DFT results

## galena (PbS) (Fm-3m), interstitial Cl
DD-RSH-CAM results
remark: the guest may have taken a host atom's site
distance from the Cl atom to its nearest neighbour, Pb (charge +1): 3.04 Å